DFT results

hcp Mg in P63/mmc | DFT-r2SCAN (remark: without LO-TO splitting) | highest phonon wavenumber at q = 0 (without LO–TO splitting): 264 cm-1 [measured: highest zone-centre phonon 7.23 THz (hcp, 290 K, Γ3+ mode, from force-constant fit to measured phonon data)]